Within DD-r2SCANH, TlPF6 (R-3m) (+0.8% equibiaxial strain in (0001)) is found to have a calculated smallest direct gap of 9.852 eV.
Ba2GeTe5 (Cm) was studied in r²SCAN, where its formation energy equals -1.03 eV per atom.
PbSnSeS (Pmm2) (+1% biaxial strain in the (100) plane) was studied in SevenNet-l3i5 (machine-learned potential), where its volume equals 28.2 Å³ per atom.
GaLa3O6 (Cmc2_1) (pressure: 12 GPa) was studied in PBEsol, where its lowest optical phonon at the zone centre (negative if imaginary) equals 63.99 cm⁻¹, its mean electronic relative permittivity equals 4.484 and its long-wavelength refractive index (mean over directions) equals 2.118.
Within HSE06, Os2TiGe (Fm-3m) is found to have a bulk modulus of 293 GPa.
Within HSE06, Ta2Zr2CN (P3m1) is found to have a formation energy of -0.93 eV per atom.
Within HSE06, GaAl4N5 (I-4) (at 10 GPa) is found to have a calculated band gap of 4.66 eV.
Within HISS, Cu4Si (I4/m) is found to have a calculated band gap of 0.00 eV.
AuV8 (I4/mmm) (-2% equibiaxial strain in (001)) was studied in PBEsol (remark: without LO-TO splitting), where its highest zone-center phonon equals 350 cm⁻¹.
Within PET-OMat-S (machine-learned potential), Ir2NiGa (P4/mmm) (remark: without LO-TO splitting) is found to have a highest zone-center phonon of 244 cm⁻¹.
AuK3CsCl3 (Pm-3m) (-3% equibiaxial strain in (111)) was studied in PBEsol, where its volume equals 34.3 Å³ per atom.
Within HSE06, Sc2Pt4Cu2B (I4/mmm) is found to have a density of states within about 0.2 eV of the Fermi level of 0.340 states/eV per atom.